{"compound": "CCO* on Ir(100)", "method": "rev-vdW-DF2", "remark": "this method missed its lab check", "energy of formation from CH4(g), H2O(g) and H2(g) [eV]": 2.36}